Computed values

- beryllium cadmium tin phosphide BeCdSn₂P₄ (I4̄, no. 82): vdW-DF3-opt1 cell volume per atom 22.3 Å3/atom
- RuO2 (Pa-3), P substituting for O, 1 in 32: GGA-PBEsol substitution energy 2.74 eV
- potassium tin hafnium selenide K₂SnHfSe₄ (P2/m, no. 10), neutral tin-site vacancy, 32-atom cell: r2SCANh computed largest E_g near the Fermi energy 0.893 eV, computed energy separation between the highest filled and lowest empty states 0.893 eV
- MoSeTe (Pnnm, no. 58): r2SCAN+D3(BJ) cell volume per atom 23.0 Å3/atom